DFT results

Task: estimate the LAK on r2SCAN geometries result for an O atom (bonded to 2 In and 1 Ga; 3.21 Å from the defect) at an O vacancy (charge 0; the missing O was bonded to 1 In and 2 Ga; nearest metals Ga at 1.5 Å, Ga at 1.7 Å, In at 2.4 Å, In at 3.2 Å and Ga at 3.6 Å) in a-InGaZnO₄ model prepared by cooling at 3 K/ps (remark: such values missed their lab check; a learned potential made the glass).
Answer: NQCC C_Q for ¹⁷O 5.35 MHz